Simulation summary

* Ru2RhAl3 (P4/mmm), Mn at the Rh position (Mn_Rh), site fraction 1/4: r2SCAN density of states within about 0.4 eV of the Fermi energy 0.502 states/eV per atom, spin polarisation in the vicinity of the Fermi level -7.72 %, net spin magnetisation per cell 3.881 μ_B, maximum local spin moment 3.662 μ_B